Computed values

r2SCAN+rVV10 gives monoclinic ordered InAl0.5Ga0.5O3 (space group Cm) (remark: doubtful: it includes the strain energy of another functional's geometry) a ΔH_mix relative to InAlO3 (C2/m) and InGaO3 (C2/m) of 4.79 meV/atom.